DFT results

Q: What does r2SCAN+rVV10 give for adsorption structure of N2H4 on dehydrated a-SiO2 bearing 1.4 free OH nm⁻² and strained, surface-exposed silicon atoms (intact molecule, surface coverage 0.69 nm^-2) (remark: one small patch, and a learned potential made the glass; the surface is metastable, as it has a lower form)?
A: The substrate deformation energy E_def,sub is 0.93 eV, the ΔE_def of the adsorbate is 0.14 eV, the adsorbate-surface interaction energy relative to the deformed fragments is -2.88 eV, the ΔEc,nl on adsorption (nonlocal dispersion term) is -0.18 eV, the ZPE change on adsorption is 0.13 eV and the highest harmonic wavenumber of the adsorbate is 3519 cm-1.